First-principles data

crystal; space group; method; result
monoclinic ScK2SbTe4; P2/m; r2SCAN; harmonic average of the effective mass of holes over crystal directions 0.593 m0
tetragonal Sn4AgPd; P4/mmm; mBEEF; formation enthalpy -0.23 eV per atom
rhombohedral Ag3Pt5; R-3m; optB88-vdW; cell volume per atom 16.3 A^3/atom
HfZrPtS6; P3m1; HSE06+D3(BJ); calculated band gap 1.32 eV
trigonal MoCrSi4C6; P3m1; TM; "mean density of states in a window of roughly ±0.4 eV centred on E_F 0.256 states/eV per atom; degree of spin polarisation around E_F 10.96 %; highest spin moment of any atom 2.024 Bohr magnetons"
tetragonal Au2RhTa; P4/mmm; TM; "mean density of states in a window of roughly ±0.2 eV centred on E_F 1.186 states/eV per atom; average v_F 2.552 10⁵ m/s"
K2LiSb; R3m; PBEsol; CBM effective mass 0.14 m0
Ag2SnSTeSe; Cc; r2SCAN; formation enthalpy -0.25 eV per atom